Formula  Symmetry  System  Functional  Remark  Result  measured
Sc2PdSi2  P4/mbm  -  r2SCAN meta-GGA  -  phonon contribution to the basal-plane electrical resistivity at 300 K 62.93 μΩ cm; phonon-induced electrical resistivity in the c direction at 300 K 31.38 μΩ cm; λ 0.344; electron mean free path at 300 K 4.899 nm  -
InNb$_{2}$Hf$_{2}$  I4/mmm  -  r2SCAN meta-GGA  -  phonon contribution to the basal-plane electrical resistivity at 300 K 24.10 μΩ cm; phonon-induced electrical resistivity in the c direction at 300 K 153.4 μΩ cm; λ 0.680; electron mean free path at 300 K 3.347 nm  -
NiRuZrSi$_{2}$  I-4m2  -  r2SCAN meta-GGA  -  phonon contribution to the basal-plane electrical resistivity at 300 K 26.02 μΩ cm; phonon-induced electrical resistivity in the c direction at 300 K 14.24 μΩ cm; λ 0.364; electron mean free path at 300 K 6.855 nm  -
W2IrCu  I4/mmm  -  DFT (PBEsol)  doubtful  phonon contribution to the basal-plane electrical resistivity at 300 K 57.55 μΩ cm; phonon-induced electrical resistivity in the c direction at 300 K 154.0 μΩ cm; λ 2.480; electron mean free path at 300 K 1.694 nm  -
AuBaSi  P-6m2  -  DFT (PBEsol)  -  phonon contribution to the basal-plane electrical resistivity at 300 K 31.51 μΩ cm; phonon-induced electrical resistivity in the c direction at 300 K 314.7 μΩ cm; λ 0.680; electron mean free path at 300 K 3.931 nm  -
AuPt  P4/nmm  superlattice with a 4 + 4 repeat  r2SCAN meta-GGA  -  phonon contribution to the basal-plane electrical resistivity at 300 K 10.43 μΩ cm; phonon-induced electrical resistivity in the c direction at 300 K 15.30 μΩ cm; λ 0.434; electron mean free path at 300 K 10.73 nm  Au0.5Pt0.5 (alloy): resistivity = 43.5 μΩ cm (quenched single-phase solid solution, approximate maximum near 50% Au)
MgSr$_{5}$  P4/mmm  -  r2SCAN meta-GGA  -  phonon contribution to the basal-plane electrical resistivity at 300 K 28.27 μΩ cm; phonon-induced electrical resistivity in the c direction at 300 K 31.18 μΩ cm; λ 0.230; electron mean free path at 300 K 8.356 nm  -
V$_{2}$Nb$_{2}$TiN$_{5}$  P3m1  -  r2SCAN meta-GGA  doubtful  phonon contribution to the basal-plane electrical resistivity at 300 K 43.16 μΩ cm; phonon-induced electrical resistivity in the c direction at 300 K 201.7 μΩ cm; λ 0.365; electron mean free path at 300 K 8.621 nm  -
VTiN  P3m1  -  DFT (PBEsol)  doubtful  phonon contribution to the basal-plane electrical resistivity at 300 K 43.81 μΩ cm; phonon-induced electrical resistivity in the c direction at 300 K 35.73 μΩ cm; λ 0.184; electron mean free path at 300 K 7.316 nm  -
W$_{3}$Ti$_{2}$  R-3m  -  DFT (PBEsol)  -  phonon contribution to the basal-plane electrical resistivity at 300 K 24.08 μΩ cm; phonon-induced electrical resistivity in the c direction at 300 K 22.22 μΩ cm; λ 0.571; electron mean free path at 300 K 3.684 nm  -
Al$_{2}$Mo  P4/mmm  -  DFT (PBEsol)  -  phonon contribution to the basal-plane electrical resistivity at 300 K 18.50 μΩ cm; phonon-induced electrical resistivity in the c direction at 300 K 24.44 μΩ cm; λ 0.294; electron mean free path at 300 K 8.130 nm  Al2Mo (phase not stated): resistivity = 241 μΩ cm (293 K)
AlNb$_{2}$TaB$_{8}$  P6/mmm  -  r2SCAN meta-GGA  -  phonon contribution to the basal-plane electrical resistivity at 300 K 13.05 μΩ cm; phonon-induced electrical resistivity in the c direction at 300 K 21.84 μΩ cm; λ 0.537; electron mean free path at 300 K 8.226 nm  -
MoCu3  P4/mmm  -  DFT (PBEsol)  -  phonon contribution to the basal-plane electrical resistivity at 300 K 7.094 μΩ cm; λ 0.369; electron mean free path at 300 K 11.48 nm  -
ZrSc$_{4}$Ag  P4/mmm  -  r2SCAN meta-GGA  -  phonon contribution to the basal-plane electrical resistivity at 300 K 77.06 μΩ cm; phonon-induced electrical resistivity in the c direction at 300 K 160.7 μΩ cm; λ 0.700; electron mean free path at 300 K 2.038 nm  -
L11 AgPd  R-3m  -  DFT (PBEsol)  -  phonon contribution to the basal-plane electrical resistivity at 300 K 3.143 μΩ cm; phonon-induced electrical resistivity in the c direction at 300 K 2.321 μΩ cm; λ 0.133; electron mean free path at 300 K 43.01 nm  -
InAg$_{5}$  P-6m2  -  r2SCAN meta-GGA  -  phonon contribution to the basal-plane electrical resistivity at 300 K 4.991 μΩ cm; phonon-induced electrical resistivity in the c direction at 300 K 5.460 μΩ cm; λ 0.271; electron mean free path at 300 K 22.15 nm  -